With HSE06 with spin–orbit coupling, we obtain for Zn0.375Cd0.625Se/Hg0.125Cd0.6875Mg0.1875S0.25Se0.625Te0.125 on Zn0.3125Cd0.6875Se(001) a CBO (Hg0.125Cd0.6875Mg0.1875S0.25Se0.625Te0.125 relative to Zn0.375Cd0.625Se) of -0.153 eV, a VBO (Zn0.375Cd0.625Se relative to Hg0.125Cd0.6875Mg0.1875S0.25Se0.625Te0.125) of -0.0645 eV, a theoretical band gap Eg of Zn0.375Cd0.625Se of 1.61 eV and a theoretical band gap Eg of Hg0.125Cd0.6875Mg0.1875S0.25Se0.625Te0.125 of 1.39 eV.

With r²SCAN+rVV10, we obtain for a film of BaAgP(10-10) on GeS(100) a W_sep of 0.516 J/m², a minimum distance across the interface d_min of 2.67 angstrom and an interface dipole Δ of -0.307 eV.

Calculations on ZrS2(0001)/MgAs4(100) with r²SCAN+rVV10 with HSE06 band edges yield a VBO (ZrS2 relative to MgAs4) of -0.832 eV and a CBO (ZrS2 relative to MgAs4) of -0.564 eV.

With r²SCAN+rVV10, we obtain for YOI on ZrNCl an interlayer adhesion energy of 11.3 meV/Å^2, a vdW gap width of 3.58 angstrom and an interface dipole Δ of 0.0439 eV.

With r²SCAN+rVV10 with HSE06 band edges, we obtain for MgAl2O4(100)/tetragonal HfO2(001) a VBO (MgAl2O4 relative to HfO2) of -1.01 eV and a CBO (MgAl2O4 relative to HfO2) of -0.0423 eV.

With r²SCAN with HSE06 band edges, we obtain for the Pd/Ga2AsP(001) metal-semiconductor junction (remark: this method failed a lab check: a barrier's change between two contacts on one III–V crystal; this method failed a lab check: a barrier's change between two nitrides or other such compounds on Si or Ge) an n-type barrier height of 1.20 eV and a p-type barrier height of 0.609 eV.

Calculations on Fm-3m Al(111) on P6222 TaGe2(0001), fit 4 with r²SCAN+rVV10 yield a W_sep of 2.37 J/m², a minimum distance across the interface d_min of 2.53 angstrom and a Φ(Al) − Φ(TaGe2) of -0.446 eV.

Calculations on a film of Ag(110) on As2Se3(010), lattice match 2 with r²SCAN+rVV10 (remark: this method failed a lab check: work of separation) yield a W_sep of 0.768 J/m².